| compound | space group | functional | result |
|---|---|---|---|
| Y2La2S3 | C2/m, No. 12 | r²SCAN+rVV10 | band centre from the Fermi level (filled shells, S 3p) -4.97 eV |
| Al3ZnSr3 | C2/m, No. 12 | r2SCAN meta-GGA | unscreened plasma energy of free electrons 2.97 eV; least unscreened plasma energy over polarisations 1.62 eV; lowest plasmon 10.76 eV; plasmonic quality −ε1/ε2 at 633 nm 0.12; sunlight absorbed by an opaque piece 45 %; daylight through a 10 nm film 31 % |
| Sc6P2S | P21/c | r2SCAN meta-GGA | states at the Fermi level 0.87 per eV per atom |
| Sr2Pd4Zn3Al | P-4m2 | r2SCAN meta-GGA | elastic constant (C11) 114 GPa; elastic constant (C12) 51.7 GPa; elastic constant (C13) 75.8 GPa; elastic constant (C33) 114 GPa; elastic constant (C44) 27.5 GPa; elastic constant (C66) 18.0 GPa |